DFT results

According to transition-state theory on r2SCAN+rVV10 with PBEsol's prefactor, a H monomer on Pd(111) (remark: this method missed its lab check on barriers; the slab's magnetism may be an artefact; only a scale, as the barrier is under 3 kT) has a jump rate per path along the easiest diffusion direction at 400 °C of 9.8e+11 s⁻¹.
According to r2SCAN+rVV10, the removal of one surface atom as SiBr4(g) on Si–Co–Si-terminated CoSi2(111) dosed from the pristine state to 8.2 adsorbed Br per nm² (in-plane supercell area: 1.10 nm2) (remark: not checked against measurements; an upper bound) has a lowest removal energy found among the sites, with any ligands supplied by the surface of 4.24 eV.
According to HSE06 (relaxed in HSE06) + transition-state theory with r2SCAN prefactors, H_O (one H on an O site) in amorphous In-Sn-Zn oxide with In:Sn:Zn = 3:1:2 (averaged over sites) (remark: a learned potential made the glass; not checked against measurements; only 6 of 12 sites gave a value; in r2SCAN it would probably ionise first at some sites) has a log10 of the jump rate in Hz at 100 °C, lowest-barrier H hop between metal neighbours, charge state +1 of -4.0, a log10 of the jump rate in Hz at 250 °C, lowest-barrier H hop between metal neighbours, charge state +1 of 0.9 and a log10 of the jump rate in Hz at 400 °C, lowest-barrier H hop between metal neighbours, charge state +1 of 3.6.
At the DFT-r2SCAN level, the zirconium-nitrogen pair (Zr(Hf)–N(i)) in m-HfO2 (in the q = +1 charge state) (remark: such values missed their lab check) shows an initial-state E_B(defective) − E_B(pristine) for O 1s, averaged over 2 atoms 1.5 Å from the defect center of 2.42 eV, an initial-state ΔBE(O 1s) vs. defect-free crystal (single atom at r = 2.3 Å from defect center) of 0.23 eV, an initial-state ΔBE(O 1s) vs. defect-free crystal (single atom at r = 2.4 Å from defect center) of 0.43 eV, an initial-state ΔBE(O 1s) vs. defect-free crystal (single atom at r = 2.5 Å from defect center) of 0.26 eV, an initial-state ΔBE(O 1s) vs. defect-free crystal (single atom at r = 3.0 Å from defect center) of 0.38 eV and an O 1s E_B(defective) − E_B(pristine), initial state only, single atom, 3rd highest value of 3 kinds of site at 3.1 Å from the defect centre of 0.09 eV.